{"compound": "tetragonal Ba2TiVO6", "space_group": "I4/mmm", "method": "r2SCAN+U shifted to the HSE06 gap", "refractive index at 589 nm (across c)": 2.40, "refractive index at 589 nm (along c)": 2.49}
{"compound": "rhombohedral SrUCl6", "space_group": "R-3", "method": "r2SCAN+U shifted to the HSE06 gap", "refractive index at 589 nm (across c)": 1.74, "refractive index at 589 nm (along c)": 1.75}
{"compound": "orthorhombic In2PaNbO8", "space_group": "Cmmm", "method": "r2SCAN shifted to the HSE06 gap", "refractive index at 589 nm (along a)": 2.21, "refractive index at 589 nm (along b)": 2.02, "refractive index at 589 nm (along c)": 2.25}
{"compound": "rhombohedral Tl4Sc3USe8", "space_group": "R-3m", "method": "r2SCAN+rVV10 shifted to the HSE06 gap", "refractive index at 589 nm (across c)": 2.71, "refractive index at 589 nm (along c)": 3.15}